DFT results

Within r²SCAN, Zr5TaRu6 (space group Immm) is found to have an optical absorption per unit volume of a small spherical particle in water between 400 and 700 nm of 9.7 μm²/μm³ and an optical absorption per unit volume of a small spherical particle in water between 700 and 1350 nm of 4.9 μm²/μm³.

La2YIn3 (space group P4/mmm) was studied in r²SCAN, where its nearest-neighbour bond length d(Y–In) equals 3.25 Å and its nearest-neighbour bond length d(La–In) equals 3.42 Å.

Within r²SCAN, BaNi2In (space group R-3m) is found to have a single-crystal elastic constant C11 of 126 GPa, a single-crystal elastic constant C12 of 74.2 GPa, a single-crystal elastic constant C13 of 22.2 GPa, a single-crystal elastic constant C33 of 84.6 GPa, a single-crystal elastic constant C44 of 12.3 GPa and a single-crystal elastic constant C14 of -2.4 GPa.

Within r²SCAN+rVV10 shifted to the HSE06 gap, Tl6ICl5 (space group C2/m) is found to have a refractive index na at 589 nm of 2.29, a n(589 nm, E ⊥ ab) of 2.31 and a refractive index n along [010] at λ = 589 nm of 2.31.

MgNb2Pd9 (space group P4/mmm) was studied in r²SCAN, where its ρ × λ (worst axis) equals 101 ×10⁻¹⁶ Ω m².

Within r²SCAN, Pt2Cm5O12 (space group C2/m) is found to have a formation enthalpy of -2.60 eV/atom.

Au2Zn2Bi (space group I4/mmm) was studied in r²SCAN, where its plasma frequency equals 6.84 eV, its r.m.s. Fermi speed equals 9.97 ×10⁵ m/s, its ρ0λ product equals 10.8 ×10⁻¹⁶ Ω m², its minimum plasma energy ħω_p equals 5.46 eV, its maximum Drude plasma frequency equals 7.43 eV and its product of resistivity and electron mean free path along the most favourable axis equals 9.38 ×10⁻¹⁶ Ω m².

Within r²SCAN, Zr2RhCu (space group Amm2) is found to have a nearest-neighbour bond length d(Rh–Cu) of 2.72 Å, a nearest-neighbour bond length d(Zr–Rh) of 2.74 Å and a nearest-neighbour bond length d(Zr–Cu) of 2.75 Å.

Within r²SCAN, Ca3GaSn3 (space group C2/m) is found to have a calculated Eg of 0.00 eV.

K2RaMnV2O8 (space group P-3m1) was studied in HSE06, where its max. abs. magnetic moment per Mn atom (within atomic spheres) equals 4.25 μB.

C8H12Cl4N4S2Zn (space group P-1) was studied in r²SCAN+rVV10, where its mean Bader effective charge QB of Zn equals 1.16 e, its mean Bader effective charge QB of C equals 0.35 e, its mean Bader effective charge QB of N equals -1.31 e, its mean Bader effective charge QB of H equals 0.28 e, its mean Bader effective charge QB of S equals 0.40 e and its mean Bader effective charge QB of Cl equals -0.69 e.

Within r²SCAN, Sr3Cu2Ga4 (space group C2/m) is found to have a total magnetic moment per atom of 0.00 μ_B/atom.

Within r²SCAN+U, Sr2FeAuO6 (space group C2/m) is found to have a per-atom electron population of the occupied Fe(3d) states of 5.6, a Fe 3d-band center vs. VBM (occupied states) of -5.62 eV, a per-atom electron population of the occupied Au(5d) states of 8.2, an Au 5d-band center vs. VBM (occupied states) of -5.42 eV, a per-atom electron population of the occupied O(2p) states of 5.1 and an O 2p-band center vs. VBM (occupied states) of -2.19 eV.

Within r²SCAN, Sc3Cu2In (space group P4/mmm) is found to have a nearest-neighbour bond length d(Sc–Cu) of 2.80 Å and a nearest-neighbour bond length d(Sc–In) of 3.10 Å.

Within HSE06, Mg2OsH4 (space group Cmcm) is found to have a calculated minimum vertical gap between the valence and conduction bands of 3.01 eV, a calculated Eg (with SOC) of 2.22 eV and a calculated lowest direct energy gap with spin–orbit effects of 2.79 eV.

Within r²SCAN+rVV10, Tl2SrCaBr6 (space group R3) is found to have a valence-band hole effective mass within the ab plane of 4.4 m0 and a hole effective mass along [001] of 12 m0.

LaAg5Se4 (space group Immm) was studied in HSE06, where its calculated minimum vertical gap between the valence and conduction bands equals 0.43 eV, its calculated Eg (with SOC) equals 0.40 eV and its calculated lowest direct energy gap with spin–orbit effects equals 0.40 eV.

LaPdPtZn2 (space group Imm2) was studied in r²SCAN, where its interband ε2 at 0.5 eV equals 84, its interband ε2 at 0.75 eV equals 75, its interband ε2 at 1 eV equals 56, its interband ε2 at 1.25 eV equals 27, its interband ε2 at 1.5 eV equals 17 and its interband ε2 at 2 eV equals 14.

Y3CF3 (space group R-3) was studied in r²SCAN, where its calculated Eg equals 0.00 eV.

Within r²SCAN, Ir4InSb12 (space group Im-3) is found to have a reflectance at 450 nm of 53 %, a reflectance at 550 nm of 55 %, a reflectance at 633 nm of 50 % and a reflectance at 650 nm of 50 %.

Y4ZnInAl2 (space group R-3m) was studied in r²SCAN, where its bulk modulus K equals 65 GPa.

C12H12Cu2O4S4 (space group P21/c) was studied in r²SCAN+rVV10, where its B/G ratio equals 1.58, its longitudinal elastic wave velocity (vl) equals 4.13 km s⁻¹, its transverse elastic wave velocity vt equals 2.42 km s⁻¹, its vm equals 2.68 km s⁻¹, its Debye temperature equals 354 K and its minimum lattice thermal conductivity equals 0.98 W m-1 K-1.

Rb2KHgF5 (space group Immm) was studied in r²SCAN, where its electric field gradient Vzz at Rb equals -5.99 ×10²¹ V/m², its Rb-site field-gradient asymmetry parameter equals 0.02, its absolute value of the nuclear quadrupole coupling constant of rubidium equals 19.3 MHz, its highest zero-field quadrupole resonance frequency of the Rb nuclei equals 9.67 MHz, its electric field gradient Vzz at K equals 1.24 ×10²¹ V/m² and its K-site field-gradient asymmetry parameter equals 0.88.

Within r²SCAN, Sc3RhPt2 (space group Cmmm) is found to have a perceptual lightness L* of 75, a CIELAB red-green coordinate a* of 7, a color parameter b* of 32 and a C* value in CIELAB color space of 33.

Within r²SCAN+rVV10, CrGeOS (space group Imm2) is found to have a per-atom electron population of the occupied Cr(3d) states of 4.6, a mean energy of the filled chromium 3d states measured from the Fermi level of -2.72 eV, a per-atom electron population of the occupied Ge(4s) states of 1.6, a mean energy of the filled germanium 4s states measured from the Fermi level of -6.88 eV, a per-atom electron population of the occupied Ge(4p) states of 1.6 and a mean energy of the filled germanium 4p states measured from the Fermi level of -3.91 eV.

CuGa2 (space group Fm-3m) was studied in r²SCAN, where its interband ε2 at 0.5 eV equals 45, its interband ε2 at 0.75 eV equals 34, its interband ε2 at 1 eV equals 20, its interband ε2 at 1.25 eV equals 12, its interband ε2 at 1.5 eV equals 10 and its interband ε2 at 2 eV equals 17.

TlNbV2O8 (space group Pnma) was studied in r²SCAN, where its a-axis hole effective mass equals 5.9 m0, its hole effective mass along [001] equals 8.5 m0 and its hole mass along the b-axis equals 10 m0.

Mg4FeO5 (space group P-1) was studied in HSE06, where its calculated Eg equals 3.43 eV.

Within r²SCAN, Ni12Pt2Si7 (space group P-6) is found to have a reflectance at 450 nm of 48 %, a reflectance at 550 nm of 52 %, a reflectance at 633 nm of 53 % and a reflectance at 650 nm of 53 %.

Within r²SCAN, Ir-193 Moessbauer spectrometry of V6Mo5Ir (space group Immm) is found to have an Ir isomer shift relative to Ir metal of 1.63 mm/s.

Within r²SCAN, La6Au2CO (space group P21/c) is found to have a plasma frequency of 2.37 eV, a r.m.s. Fermi speed of 3.04 ×10⁵ m/s, a ρ0λ product of 28.5 ×10⁻¹⁶ Ω m², a minimum plasma energy ħω_p of 2.12 eV, a maximum Drude plasma frequency of 2.65 eV and a product of resistivity and electron mean free path along the most favourable axis of 24.0 ×10⁻¹⁶ Ω m².

ordered AlSb0.75As0.25 (space group P-43m) was studied in r²SCAN+rVV10, where its average volume of aluminum atoms by Bader partitioning equals 9.4 Å³, its average volume of antimony atoms by Bader partitioning equals 47.2 Å³ and its average volume of arsenic atoms by Bader partitioning equals 40.8 Å³.